Simulation summary

amorphous InZnO_x (In/Zn = 1/2), O atom (bonded to 2 In and 2 Zn; 2.84 Å from the defect) at an O vacancy holding two H (charge +2; as one H on metal and a hydroxyl; the missing O was bonded to 2 In and 1 Zn; nearest metals Zn at 1.9 Å, In at 2.0 Å, In at 2.0 Å, In at 3.2 Å and Zn at 3.9 Å) by HSE06 on r2SCAN geometries (remark: such values missed their lab check; a learned potential made the glass) → quadrupole coupling C_Q of ¹⁷O -3.75 MHz
amorphous multicomponent oxide with In, Ga and Zn cations in a mole ratio of 1:1:2, O atom (bonded to 4 Zn; 3.11 Å from the defect) at an O vacancy with one H 3.7 Å away (charge -1; as H on metal; the missing O was bonded to 2 Ga and 1 Zn; the metals nearest to the vacant site are Zn at 1.4 Å, In at 1.9 Å, Zn at 2.3 Å, Ga at 3.0 Å and Zn at 3.3 Å) by HSE06 on r2SCAN geometries (remark: such values missed their lab check; a learned potential made the glass; metals trap two of the electrons, and in HSE06 such forms are almost never as stable as charge +1) → quadrupole coupling C_Q of ¹⁷O 2.22 MHz